Calculated properties

formula	symmetry	case	theory	remark	energy per 23-atom cell above the magnetic state with local moments of up to 0.3 μB totaling 0 μB [eV]
ZrN	Fm-3m	free-standing 3.04 nm thick (111) film, 23 atomic layers, both faces Zr-terminated, in a competing nonmagnetic state	RPBE on rescaled r2SCAN geometries	functionals differ widely on its moments	0.048